Computed values

DFT-r2SCAN run on LaMn3 (space group Pm) finished: bulk modulus = 45 GPa